Computed values

According to RPBE//rev-vdW-DF2, H loss from SiH₃N(CH₃)₂* to give SiH₂N(CH₃)₂* and H* on the Si-terminated (110) facet of Mo₃Si already carrying 7.4 Br adatoms per nm² (1.35 nm² cell) (remark: getting through the layer probably has a higher barrier; it binds differently on the clean surface) has an energy of the transition state less that on the clean surface, both relative to the gas of 3.43 eV.
According to DFT-HSE06, the Ga_{Hf}-Ti_{Hf} complex in ordered Hf₀.₅Zr₀.₅O₂ (No. 7) (polar orthorhombic phase, Hf and Zr in alternate (001) planes, charge 0, spin 1/2, about C1 symmetry, nucleus: O with 1 Ti at 1.85 Å and 1 Zr at 2.18 Å, with the most spin) (remark: a lower, rearranged state exists) has an isotropic ¹⁷O hyperfine coupling a of -50.1 MHz, an axial ¹⁷O hyperfine coupling b (A∥ = a + 2b) of -81.6 MHz, a quadrupole coupling eQVzz/h of ¹⁷O of -7.94 MHz, a field-gradient asymmetry η of 0.46, a net spin on the atom (in its Voronoi cell) of 0.518 electrons and a net s spin on the atom (in its PAW sphere) of 0.010 electrons.